Computed values

Cs2TlSbCl6 (space group Fm-3m, #225)
functional: DD-r2SCANH with spin-orbit coupling
calculated band gap: 1.95 eV

CaNH (space group Pnma, #62)
functional: HSE06
calculated band gap: 3.41 eV

La3AlO (space group Pm-3m, #221)
functional: PBE
calculated band gap: 0.00 eV

NaScSe2 (space group R-3m, #166)
functional: HSE06
calculated band gap: 2.21 eV

defect chalcopyrite ZnIn2Te4
functional: DD-r2SCANH with spin-orbit coupling
calculated band gap: 1.64 eV
expt.: band gap 1.4 eV (indirect, photoconductivity)

BI3 (space group P6_3/mmc, #194)
functional: HSE06+D3
calculated band gap: 2.70 eV

AlVN2 (space group P63/mmc)
functional: r2SCAN
calculated band gap: 0.71 eV

NiMnS2 (space group Pmma, #51)
functional: r2SCAN
calculated band gap: 0.46 eV

MgAu2RhO4 (space group P2/m, #10)
functional: r2SCAN
calculated band gap: 0.00 eV

LiAsF6 (space group R-3)
functional: HSE06
calculated band gap: 8.38 eV

Zn2AlSbTe2 (space group Imm2, #44)
functional: HSE06
calculated band gap: 2.25 eV

hexagonal InGaO3 (space group P63/mmc)
functional: HSE06
calculated band gap: 3.31 eV
expt.: InGaO3 (β-Ga2O3 type, C2/m): band gap 3.3 eV (approximate)

rock-salt BaS (space group Fm-3m, #225)
functional: r2SCANh
calculated band gap: 3.15 eV
expt.: band gap 4.0 eV

Bi2CuO2Br3 (space group Cmcm, #63)
functional: HSE06
calculated band gap: 1.41 eV

CaSiBH (space group P3m1, #156)
functional: PBE
calculated band gap: 0.36 eV

TlSi2Te (space group P-3m1, #164)
functional: PBE
calculated band gap: 0.00 eV